Computed values

| crystal | space group | system | functional | surface energy [J/m2] |
|---|---|---|---|---|
| tetragonal Au8Rh | I4/mmm | (001)-oriented surface, t_film = 4.1 Å | MACE-MPA-0 (machine-learned potential) | 1.01 |
| rhombohedral ordered Ga0.2Al0.8As0.2Sb0.8 | R3m | (11-20)-oriented surface, t_film = 8.6 Å | DFT (PBEsol) | 0.59 |
| tetragonal CoNiTa | I4mm | (100)-oriented surface, t_film = 6.2 Å | PET-OMat-S (machine-learned potential) | 2.63 |
| tetragonal MnTi2Zr | P4/mmm | (110)-oriented surface, t_film = 4.2 Å | DFT (PBEsol) | 1.90 |